Calculated properties

[DFT-PBEsol] Co2Ni9Pt (space group P4/mmm, tetragonal), point defect Cu_Ni (site 1 of 4), 11.1% Cu: near-Fermi-level density of states (DOS, window half-width ≈ 0.4 eV) = 1.379 states/eV per atom, degree of spin polarisation around EF = -61.83 %, total magnetic moment per cell = 8.546 μ_B, highest spin magnetic moment among all atomic sites = 1.738 μ_B
[HSE12s] PdSi2Ti2 (space group P4/mbm, tetragonal), point defect Vac_Pd^0, 30-atom cell: near-Fermi-level density of states (DOS, window half-width ≈ 0.4 eV) = 0.434 states/eV per atom
[DFT-r2SCAN] Ti6Co7Al16 (space group Fm-3m), W substituting for Ti, 1 in 6: near-Fermi-level density of states (DOS, window half-width ≈ 0.4 eV) = 0.567 states/eV per atom
[r²SCAN+SOC] NbTa5W6 (space group Immm, orthorhombic): near-Fermi-level density of states (DOS, window half-width ≈ 0.4 eV) = 0.762 states/eV per atom